{"compound": "monoclinic ordered Ga0.125Al0.875N", "space_group": "Cm", "system": "beryllium substituting for aluminum, alloy with ordered site occupancy, 4b crystallographic site with 4 adjacent nitrogen atoms, 1.89 Å away on average", "method": "r²SCAN", "Bader charge on Be for defect charge state q = -1 [e]": 1.73}
{"compound": "normal spinel Al2MgO4", "system": "beryllium substituting for aluminum", "method": "r²SCAN", "Bader charge on Be for defect charge state q = -1 [e]": 1.79}
{"compound": "α-GeTe", "space_group": "R3m", "system": "beryllium substituting for germanium", "method": "r2SCAN+rVV10", "Bader charge on Be for defect charge state q = 0 [e]": 1.55}
{"compound": "GaN(10-10) surface without adsorbates", "system": "neutral Be atom on Ga's site, in-plane supercell area 1.32 nm²", "method": "r2SCAN+rVV10", "remark": "a carrier lies partly on the slab's underside", "Bader charge of the Be atom (in the top atomic layer) [e]": 1.73, "Bader charge of the Be atom (in the second atomic layer) [e]": 1.73, "Bader charge of the Be atom (in the third atomic layer) [e]": 1.73, "Bader charge of the Be atom (in the fourth atomic layer) [e]": 1.73, "Bader charge of the Be atom (in the sixth atomic layer) [e]": 1.73}
{"compound": "ferroelectric orthorhombic HfO2", "system": "beryllium substituting for hafnium", "method": "r²SCAN", "remark": "this charge state isn't settled", "Bader charge on Be for defect charge state q = +2 [e]": 1.77, "Bader charge on Be for defect charge state q = +1 [e]": 1.76}
{"compound": "rhombohedral GaInZnO4", "space_group": "R3m", "system": "beryllium substituting for indium", "method": "r²SCAN", "Bader charge on Be for defect charge state q = +3 [e]": 1.76, "Bader charge on Be for defect charge state q = +2 [e]": 1.76, "Bader charge on Be for defect charge state q = +1 [e]": 1.77, "Bader charge on Be for defect charge state q = -1 [e]": 1.77}
{"compound": "zinc-blende BAs", "system": "beryllium substituting for boron", "method": "r²SCAN", "Bader charge on Be for defect charge state q = -1 [e]": 1.55}